rev-vdW-DF2 run on PH₂* on Rh(100) finished: nearest-neighbour P_ads–Rh_surf distance = 2.25 angstrom, d_P–H of the adsorbed species = 1.42 angstrom